Calculated properties

## AlGa6BAs8 [Pm, monoclinic]
sX-LDA results
calculated max. energy gap near E_F: 0.743 eV
calculated energy separation between the highest filled and lowest empty states: 0.743 eV